DFT results

## bixbyite diindium trioxide in No. 206, interstitial N, spin state with total moment 0 μB for defect charge +3 and 1 μB for defect charge +2
DD-r2SCAN results
remark: the host also self-traps holes; such values missed their lab check
vertical photoionization energy (hole release from charge +3): 2.85 eV

## monoclinic ZrO2 in P21/c, La on Zr's site, net spin 3 μB at charge +2 and 2 μB at charge +1
DD-r2SCAN + one-dimensional multiphonon theory with HSE06 coupling results
remark: the same atoms are lower as another defect; the host also self-traps holes; from an extrapolated curve; such values missed their lab check badly, and real capture can be far faster
direct multiphonon capture cross-section at 300 K (hole capture at charge +1): 1.2e-16 cm²

## O-site vacancy in 5:1 Ga:Zn amorphous oxide (cation atomic ratio), N = 174 atoms, sample 4
DD-PBE0 results
remark: a learned potential made the glass; not checked against measurements; corrected for the glass's own relaxation
long-range migration barrier from the deepest site (charge +2): 1.71 eV

## HfSiO4 (hafnium(IV) silicate) in No. 141, Co-for-Hf substitution, spin state with total moment 3 μB for defect charge -2 and 2 μB for defect charge -3
HSE06 hybrid DFT results
remark: such values missed their lab check
relaxation energy (charge -2, from the geometry of charge -3): 1.13 eV
Huang Rhys factor (charge -2, from the geometry of charge -3): 30
effective phonon energy (charge -2, along the -2/-3 configuration coordinate): 31 meV
effective phonon energy (charge -3, along the -2/-3 configuration coordinate): 28 meV
emission width at 0 K (hole capture at charge -3): 0.55 eV

## 2H-tungsten(IV) sulfide in No. 194, N–vacancy complex (N(S)–Vac(S)), 2H polytype, at the measured lattice, charge -1, C1 symmetry, local vibrational mode: the highest of 4, mainly a stretch of W-N
r2SCAN meta-GGA results
share of the mode's kinetic energy (on the defect's N): 0.93
share of the mode's kinetic energy (on a W 2.02 Å from the defect's N): 0.03
angle of the motion from the c axis (for the defect's N): 44 degrees

## Ge(110) with a monolayer of H (one on each outermost Ge atom), etch step (*Ge)(*GeH)2Ge• + C2F6(g) → (*Ge)(*GeH)2GeF + CF3(CF2)(g) (the dangling bond taking F from C2F6), cell area 1.36 nm²
rev-vdW-DF2//r2SCAN+rVV10 results
remark: r2SCAN+rVV10 missed its lab check on barriers; semilocal DFT tends to lower or remove radicals' barriers
activation barrier (from the adsorbed state): 1.06 eV
transition-state energy (relative to the separated reactants): 0.89 eV
reverse barrier (from the adsorbed products): 0.60 eV
overall barrier (largest rise from any state to a later one, desorption included): 1.06 eV

## oxidation of Ge(GeH3)(SiH3)(OH)-GeH3 (a cluster analogue of SiGe) at its Ge-Ge linkage by H2O2 in aqueous media, +3 explicit H2O, 1 M etchant, 1-step oxidation
PBE0-D3(BJ)/SMD//B3LYP-D4 results
remark: this method missed its lab check
Gibbs energy of the reactant complex relative to the separated reactants (25 °C): 16.7 kJ/mol
Gibbs energy of the transition state relative to the separated reactants (2 Ge-O bonds form, Ge-Ge breaks and O-O breaks, 25 °C): 141.4 kJ/mol
Gibbs energy of the product complex relative to the separated reactants (25 °C): -335.8 kJ/mol

## β-phase ZrF4(100) with a single added ZrF4 unit, reaction Zr(OCH3)2* + 2 F* → ZrF2(OCH3)2(g) at the added Zr atom (originally bonded to 6 F), 1.54 nm² supercell
rev-vdW-DF2//r2SCAN+rVV10 results
remark: not checked against measurements
desorption energy of the etch product: 1.98 eV

## VN (vanadium(III) nitride) in No. 187, interstitial Na
PBEsol on r2SCAN geometries results
remark: not checked against measurements; a structure wasn't relaxed in its final electronic state
solution energy (against bulk Na): 11.93 eV

## amorphous Ga-Zn oxide (Ga:Zn = 1:1), Ga atom (bonded to 5 O; to 4 O without the defect; 2.43 Å from the defect) at an O vacancy holding two H (charge +2; as one H on metal and a hydroxyl; the missing O was bonded to 2 Ga and 1 Zn; nearest metals Ga at 1.5 Å, Zn at 2.4 Å, Ga at 2.5 Å, Zn at 3.1 Å and Zn at 3.3 Å)
LAK on r2SCAN geometries results
remark: such values missed their lab check; a learned potential made the glass
quadrupole coupling C_Q of ⁷¹Ga: -27.5 MHz

## α-cristobalite SiO2(101) with 4.9 single silanols per nm², band of the antisymmetric Si-H stretch of SiH2 bonded to Cl and O (one mode per cell) at the reacting site after the step O-SiMe3* + SiH2Cl2 → O-SiH2Cl* + SiMe3Cl (earlier: SiMe3(NMe2) binds at O-H and loses NMe2 as HNMe2), 1.6 nm² cell
rev-vdW-DF2 results
remark: not checked against measurements; the product may have lower forms
infrared intensity (per cell, field normal to the surface): 0.2 km/mol

## Na2Si2O5 (amorphous), reaction Na-O + NH3 → Na-NH2 + H-O of one molecule with one Na-O bond, single Na–O bond (2.2 Å) chosen for low TS and product energies, attacked Na with 3 O neighbours, leaving O with 1 Si and 2 Na neighbours at angles of 87° and 145° to the bond
transition-state theory on r2SCAN+rVV10 results
remark: not checked against measurements; a learned potential made the glass; other bonds change too; the search is unsure in glasses with a metal; no tunnelling or back reaction
log10 of the rate constant in s⁻¹ (once the molecule is beside the bond, 400 °C): 6.4
log10 of the rate constant in s⁻¹ (once the molecule is beside the bond, 900 °C): 9.4

## H-terminated Si0.5Ge0.5(100)-(2×1) (one H per dimer atom) after addition of 1.6 HCl per nm², recoil ejection of H from the surface, outward normal impulse on the hydrogen atom, bound to 1 surface germanium atom and recessed 0.49 Å from the highest atom, 1.22 nm² simulation cell at 0 K
r2SCAN meta-GGA results
remark: Bader's method divides the host's own bonds unreliably
mean Bader charge of the Ge bonded to it (before the kick): 0.24 e

## HfZrO4 in Cmmm, interstitial K, with the pure elements as reservoirs
r2SCAN with HSE06 band edges results
remark: a lower state may be missing; not checked against measurements
formation energy with Fermi level in mid gap: 3.43 eV
most stable charge with Fermi level in mid gap: 1 e

## the reaction CH2CH2I* → C2H4* + I* on Pt(111)
harmonic transition-state theory on optB88-vdW//rev-vdW-DF2 results
remark: the same calculation in rev-vdW-DF2 missed its lab check on barriers
log10 of the forward rate constant in s⁻¹ (200 °C): 12.7
log10 of the forward rate constant in s⁻¹ (300 °C): 12.8
log10 of the forward rate constant in s⁻¹ (400 °C): 12.9
log10 of the backward rate constant in s⁻¹ (300 °C, per site at unit coverages): 0.7

## amorphous In-Zn-O with In:Zn = 1:5, O atom (bonded to 4 Zn; 3.12 Å from the defect) at interstitial H (charge +1; as a hydroxyl; nearest metals Zn at 2.3 Å, Zn at 2.4 Å, Zn at 2.6 Å, Zn at 2.7 Å and Zn at 2.8 Å)
LAK on r2SCAN geometries results
remark: such values missed their lab check; a learned potential made the glass; includes a lasting rearrangement of the glass
quadrupole coupling C_Q of ¹⁷O: 2.39 MHz